Calculated properties

1. Mg7ZnGe4 [P-43m]: HSE bulk modulus 56 GPa
2. Fe-Co compound Fe₂Co [No. 65]: r²SCAN magnetic moment 2.40 μ_B/atom